DFT results

When a tungsten dopant on a hafnium site (W_{Hf}) in monoclinic hafnia (spin-polarized, total moment 0 μB at charge state +2 and 1 μB at charge state +1) is calculated with HISS (remark: such values missed their lab check), the 0 K emission peak width (FWHM) for capture of a CBM electron by the +2 charge state is 0.58 eV.
We ran hybrid DFT (HSE06) on interstitial C next to interstitial H in diamond cubic Si (Fd-3m) (net spin 1 μB at charge 0 and 0 μB at charge -1) (remark: such values missed their lab check) and found that its emission linewidth at 0 K for hole capture by the -1 charge state is 0.14 eV.
When Ta on Si's site in 4H-SiC (P63mc) (on the quasi-cubic site of Si, net spin 0 μB at charge +1 and 1 μB at charge 0) is calculated with HISS (remark: such values missed their lab check), the 0 K emission peak width (FWHM) for capture of a CBM electron by the +1 charge state is 0.32 eV and the emission linewidth at 0 K for hole capture by the 0 charge state is 0.35 eV.
When a platinum dopant on a silicon site (Pt_{Si}) in β-silicon nitride (spin-polarized, total moment 0 μB at charge state 0 and 1 μB at charge state -1) is calculated with HISS (remark: a lower electronic state was found; such values missed their lab check), the 0 K emission peak width (FWHM) for capture of a CBM electron by the 0 charge state is 0.44 eV and the emission linewidth at 0 K for hole capture by the -1 charge state is 0.45 eV.